Calculated properties

HfWCN (P3m1), F substituting for C, 1 in 9 | r2SCAN+SOC (remark: doubtful: it includes the strain energy of another functional's geometry) | substitutional energy: -0.92 eV
2H-AlP, Sb atom occupying a P lattice site, 1 of 18 replaced | PBE+D3(BJ) (remark: doubtful: it includes the strain energy of another functional's geometry) | substitutional energy: 1.55 eV